| Compound | Symmetry | Method | Volume [Å³/atom] |
|---|---|---|---|
| Ni2InAlO5 | P-1 | r2SCAN+U | 10.6 |
| monoclinic Ga2Ni3Sb4 | No. 11 | r2SCAN+rVV10 | 18.8 |